First-principles data

compound, symmetry, lab value, theory, bulk elastic modulus [GPa]
wurtzite AlP, -, AlP (F-43m): bulk modulus 95 GPa, LAK, 90
CdSeTe3Zn3, "P3m1, No. 156", -, MACE-MPA-0 (machine-learned potential), 44